Calculated properties

NaBeP [P-6m2]; HSE06; calculated energy gap: 1.25 eV
(ClOF3)2(Cl2) [P-1]; HSE06; calculated energy gap: 3.66 eV